When W at the (11-23)[1-100] symmetric tilt grain boundary in hcp Ru (one solute atom per 0.83 nm²) is calculated with r2SCAN (remark: not checked against measurements; the host has moments that may be an artifact), the E_seg^FS (substitutional site in bulk Ru → most stable site on either fracture surface, negative = bound) is -0.30 eV.